Simulation summary

Task: estimate the PBEsol result for monoclinic ordered Ge5Sn1.5Si0.5C (space group Cm).
Answer: mean density of states in a window of roughly ±0.4 eV centred on EF 0.186 states/eV per atom

Q: What does SevenNet-l3i5 (machine-learned potential) give for monoclinic Au2CdSiSe3Te (space group Cm) (at 0.5 GPa)?
A: The V/N is 28 Å3/atom.

Task: estimate the r²SCAN result for rhombohedral ordered Cd0.875Hg0.125Se0.125Te0.875 (space group R3m).
Answer: hole conductivity effective mass (directional harmonic mean) 0.203 m_0

Experimentally, PdSe (P42/m) has a density of 7.8 g/cm³.
Task: estimate the r2SCAN+rVV10 result for rhombohedral PdSe (space group R-3m).
Answer: lattice constant a 3.761 angstrom, unit-cell parameter c 18.93 angstrom, mass per unit volume 7.966 g/cm^3, mean nearest-neighbor separation 2.444 angstrom and minimum distance from Pd to any other atom 2.444 angstrom